Computed values

KRbH2F4 (I422), at 2 GPa; PBEsol (remark: without LO-TO splitting); highest-frequency Γ mode without LO–TO splitting: 1689 cm⁻¹